With DFT (PBEsol), we obtain for orthorhombic MgHfTiO5 (Amm2, orthorhombic) (-1.2% uniaxial strain along [001]) a first-shell Hf bond distance (max.) of 2.202 Å and a ⟨ε_⊥⟩ of 0.374 %.
With DFT (PBE), we obtain for Pt (platinum) a stiffness matrix element C44 of 63.77 GPa. In the lab, Pt (Fm-3m) shows a C44 of 76.5 GPa (single crystal, 300 K).